First-principles data

compound; space group; theory; result
SrCeO2I; Cmcm, #63; r²SCAN+U; magnetisation 0.096 T
CsU2O6; P-1, #2; r²SCAN+U; "magnetisation 0.017 T; spin polarisation at Fermi level -100 %"